r²SCAN predicts that a (0001)-oriented InTaSe2 surface (P-6m2, #187) (In termination above Se) has a work function Φ of 3.8 eV.